Computed values

When the reaction HfCl4 → HfCl3* + Cl* at a full inhibitor layer of aniline (bound by aniline → C6H6N* + H*; 1.4 per nm²) on dried amorphous SiO2, with strained, exposed Si and 1.4 free OH per nm² (1.45 nm² cell) is calculated with rev-vdW-DF2//r2SCAN+rVV10 (remark: not checked against measurements; an unconfirmed saddle; one patch of a glass that a learned potential made; the slab has a lower form), the transition-state energy relative to the separated reactants is 0.25 eV, the activation barrier from the adsorbed state is 1.15 eV and the transition-state energy difference between the inhibited and uninhibited surfaces (inhibited − uninhibited, each at its best site) is 0.85 eV.